First-principles data

When the gas-phase silylation Cu(acac)2 + SiHCl3 → Cu(SiCl3)(acac) + Hacac (Hacac: acetylacetone (enol), acac: acetylacetonate) is calculated with PBE0-D3(BJ)//ωB97X-D3(BJ) (remark: not checked against measurements), the doublet TS enthalpy relative to isolated reactants (T = 298 K) is 110.8 kJ mol⁻¹.

When the fluorine-vacancy pair (F(O)–V(La)) in hexagonal La2O3 [P-3m1, no. 164] (charge -3, spin 1/2, on the O site with 4 La at a mean 2.39 Å, about Cs symmetry, nucleus: La with 7 O at 2.31 to 2.72 Å, 3.96 Å from the atom with the most spin, mean of 2 alike) is calculated with DD-PBE0 on HSE06 geometries (remark: hardly checked against measurements for such a metal; the orbital term is left out, and may be large; the isotropic part lacks core polarization), the ¹³⁹La isotropic hyperfine coupling constant is 17.2 MHz and the ¹³⁹La dipolar hyperfine term A_dip (A∥ = A_iso + 2A_dip) is 0.27 MHz.

When hexagonal WC [P-6m2, no. 187] (WC prototype, tensile loading in the [2-1-10] direction at fixed hydrostatic pressure P = 8 GPa, other stresses relaxed, stress and strain referenced to equilibrium at P) is calculated with DFT (PBEsol) (remark: not checked against measurements), the ideal tensile strength (first maximum of the true stress) is 69.2 GPa and the ε_eng at peak tensile stress is 22.5 %.

We ran LC-ωPBE-D3(BJ)/SMD//B3LYP-D4 on Ge(OH)3-GeH3 + H2O + H3O⁺ in water, Ge-Ge bond cleavage by acid hydrolysis (cluster model of germanium) (microsolvated by 3 extra waters, 1 mol/L etchant, associative route) (remark: this method missed its lab check; probably too high, as the hydronium must stay beside the bond; ωB97M-V's barriers for Ge and SiGe are far above those from measured etch rates) and found that its ΔG‡ at 25 °C (maximum rise in G from the reactants or any prior minimum) is 222.9 kJ mol⁻¹ and its log10 of the reaction rate per bond in 1/s from the Eyring equation at 25 °C with 1 M etchant is -26.3.